First-principles data

With r2SCAN+rVV10, we obtain for lithium hexafluoroplumbate (P4₂/mnm) an electron effective mass for density of states calculations of 0.94 m₀, an electron effective mass in the lightest direction of 0.97 m₀, a maximum directional electron effective mass of 0.98 m₀, an interband spacing to the next-higher band at the electron band edge of 0.75 eV, a hole density-of-states effective mass of 3.46 m₀ and a hole effective mass in the lightest direction of 3.61 m₀.
With r2SCAN, we obtain for a Hᵢ center in EuPd₃ (Pm3̄m) an Eb of one added H atom of 0.45 eV and a relaxation volume of one H interstitial of 3.3 Å^3.
Calculations on K2BiF5 (Cmcm) with HSE06 yield a theoretical electronic band gap of 6.4 eV.
With r2SCAN+rVV10, we obtain for Heusler LiNi₂Sn(1 1 1) surface (no spin) a WF of 3.1 eV.